Calculations on an In atom (bonded to 5 O; 2.64 Å from the defect) at interstitial H (charge -1; as a hydroxyl; nearest metals Zn at 2.6 Å, In at 2.6 Å, In at 2.7 Å, Ga at 2.8 Å and Ga at 3.1 Å) in amorphous In-Ga-Zn oxide (In:Ga:Zn = 4:2:3) with r2SCAN (remark: not checked against measurements; a learned potential made the glass; it may ionize in a larger cell; metals trap two of the electrons, and in HSE06 such forms are almost never as stable as charge +1; without the cell's charged background, about 0.2 eV higher per unit of positive charge; with the core hole its sign may differ) yield an initial-state chemical shift of the In 1s binding energy from its mean in the defect-free film of 0.42 eV and an initial-state ΔBE(In 1s) vs. the same atom without the defect of 0.20 eV. With LAK on r²SCAN geometries, we obtain for a Zn atom (neighbours O at 1.86, 1.88 and 1.91 Å; nearest metal Ga at 3.06 Å; 4.62 Å from the defect) at an O vacancy (charge +1; the missing O was bonded to 1 Ga and 2 Zn; nearest metals Ga at 1.8 Å, Zn at 2.6 Å, Zn at 2.8 Å, In at 3.0 Å and Ga at 3.7 Å) in a-InGaZnO₄ (low density, 4.75 g/cc) (remark: not checked against measurements; a learned potential made the glass; the isotropic part lacks core polarization; this form is never the stable one in HSE06) an isotropic part of the ⁶⁷Zn hyperfine interaction of 18.2 MHz, a principal ⁶⁷Zn hyperfine coupling constant of smallest magnitude of 17.3 MHz, a principal ⁶⁷Zn HFCC (middle in magnitude) of 18.0 MHz and a principal ⁶⁷Zn HFCC (largest in magnitude) of 19.4 MHz.